compound  symmetry  case  theory  remark  result
NaInO2  R-3m, #166  -2.25% strain along [0001], no Poisson relaxation  PBE+D3(BJ)  doubtful  harmonic mean of the directional hole effective masses 1.481 m0
LiNbO2  P63/mmc  at 4 GPa  r2SCAN meta-GGA  -  harmonic mean of the directional hole effective masses 0.617 m0
rock-salt SrO  Fm-3m  -  GLLB-SC  doubtful  harmonic mean of the directional hole effective masses 1.143 m0
AgBiS2  R-3m, #166  -  DFT (PBEsol)  -  harmonic mean of the directional hole effective masses 0.253 m0; polycrystalline shear modulus in the Voigt-Reuss-Hill approximation 20.77 GPa; Young's modulus (Voigt–Reuss–Hill average) 57.13 GPa; elastic tensor component C11 117.2 GPa; elastic tensor component C12 63.97 GPa
Hf4Ni4Sn3Ge  P-43m, #215  -  DFT (PBEsol)  -  harmonic mean of the directional hole effective masses 0.541 m0; polycrystalline shear modulus in the Voigt-Reuss-Hill approximation 85.75 GPa; Young's modulus (Voigt–Reuss–Hill average) 214.7 GPa; highest Gamma-point phonon wavenumber of the calculated cell 248.8 cm⁻¹; alloy formation enthalpy from the F-43m parent compounds HfNiSn and HfNiGe 18.42 meV atom⁻¹; Poisson's ratio (Voigt–Reuss–Hill average) 0.252
TiSiC2  P-4m2, #115  using the GeSiC2 cell parameters  DFT (PBE)  -  harmonic mean of the directional hole effective masses 1.194 m0
ScAuO2  P6_3/mmc, #194  -  revTPSS  -  harmonic mean of the directional hole effective masses 0.645 m0
MgAl2O4 spinel  -  -3% strain along [001], no Poisson relaxation  LAK  doubtful  harmonic mean of the directional hole effective masses 2.616 m0
MgInAlO4  R3m  -  r2SCAN meta-GGA  -  harmonic mean of the directional hole effective masses 2.527 m0
rock-salt SrS  Fm-3m  -  DFT (PBEsol)  -  harmonic mean of the directional hole effective masses 0.503 m0; polycrystalline shear modulus in the Voigt-Reuss-Hill approximation 34.66 GPa; Young's modulus (Voigt–Reuss–Hill average) 85.46 GPa; elastic tensor component C11 122.9 GPa; elastic tensor component C12 18.55 GPa
delafossite AgInO2  R-3m  +3.6% biaxial strain in the (0001) plane  PBE+D3  doubtful: the gap is so narrow that the bands may be inverted  harmonic mean of the directional hole effective masses 1.819 m0
HfSiC2  P3m1  +2% uniaxial strain along [1-100]  DFT-LDA  doubtful  harmonic mean of the directional hole effective masses 1.615 m0
SiS2  P4_12_12, #92  -  DFT (PBEsol)  -  harmonic mean of the directional hole effective masses 0.664 m0; polycrystalline shear modulus in the Voigt-Reuss-Hill approximation 20.99 GPa; Young's modulus (Voigt–Reuss–Hill average) 49.76 GPa; elastic tensor component C11 64.37 GPa; elastic tensor component C12 6.59 GPa
zincblende SiGe  -  -0.5% isotropic strain within the (001) plane  GFN1-xTB (tight binding)  -  harmonic mean of the directional hole effective masses 0.211 m0; strain-induced change in total energy 0.421 meV atom⁻¹; ⟨σ∥⟩ (tension positive) -0.583 GPa
O3-NaScO2  R-3m, #166  -  DFT (PBE)  -  harmonic mean of the directional hole effective masses 0.998 m0
CaCdC2O6  R-3, #148  -  MS2  -  harmonic mean of the directional hole effective masses 2.049 m0